Crystal & System & Method & Remark & Result \\
\hline
a-Ga2O3 & O atom (neighbours Ga at 1.87 Å (which has 5 O), Ga at 1.90 Å (5 O), Ga at 2.09 Å (4 O), Ga at 2.11 Å (5 O); 2.28 Å from the defect) at an O vacancy holding one H (charge 0; as H on metal; the missing O was bonded to 3 Ga; nearest metals Ga at 1.6 Å, Ga at 1.8 Å, Ga at 2.3 Å, Ga at 3.3 Å and Ga at 3.7 Å) & HSE06 on r2SCAN geometries & a learned potential made the glass; this form is never the stable one in HSE06 & s-orbital spin population in the atom's PAW sphere 0.013 electrons; p-electron spin moment of the atom within its PAW sphere 0.055 electrons \\
amorphous Ga-Zn oxide (Ga:Zn = 1:1) & Ga atom (neighbours O at 1.79, 1.84, 1.87 and 1.89 Å; nearest metal Zn at 2.80 Å; 6.04 Å from the defect) at an O vacancy holding one H (charge 0; as H on metal; the missing O was bonded to 1 Ga and 3 Zn; nearest metals Zn at 1.7 Å, Zn at 2.0 Å, Ga at 2.2 Å, Zn at 2.7 Å and Zn at 3.0 Å) & r²SCAN & a learned potential made the glass; it may ionize in a larger cell; this form is never the stable one in HSE06 & s-orbital spin population in the atom's PAW sphere 0.005 electrons; p-electron spin moment of the atom within its PAW sphere 0.002 electrons; d-projected spin population within the atomic PAW sphere 0.000 electrons \\